Calculated properties

Crystal  System  Functional  Remark  Result
gaseous SbH2F  name: fluorodihydridoantimony  binary-encounter-Bethe (BEB) theory on Hartree-Fock orbitals with an ωB97M-V threshold  this method missed its lab check  peak total electron-impact ionisation cross-section 5.73 Å²
m-HfO2  Nb–F defect pair (Nb_Hf–F_i), most stable configuration of each charge state  HSE  the supercell may bias an open shell's anisotropy; not checked against measurements  gradient of formation energy against tensile biaxial strain, (001) plane, charge +1, p-type limit (E_F at VBM) 54 meV/%; linear coefficient of E_f(ε) for uniaxial stress in the [100] direction, ε > 0 in tension, charge state +1, ε_F at the VBM 83 meV/%
α-cristobalite SiO2(101) slab bearing 4.9 single silanols (≡Si-OH) per square nanometer of surface  band of the Si-O stretch of OH bonded to Hf and Si (one mode per cell) at the reacting site before the step O-HfCl3* + H2Se → O-HfCl2(SeH)* + HCl (earlier: HfCl4 binds at O-H and loses Cl as HCl), supercell cross-section 1.6 nm²  rev-vdW-DF2  -  avg. bond length (stretching bonds) 1.688 angstrom
isolated Re atom on substrate-free 1T-TiS2 single layer with a cross-layer S vacancy pair on nearest-neighbour top and bottom sites  -  rev-vdW-DF2 on r2SCAN+rVV10 geometries  not checked against measurements; the empty opening is metastable; a trap on the path costs more to leave; assumes that the spin changes freely  permeation barrier across the sheet, referenced to the landing site 0.87 eV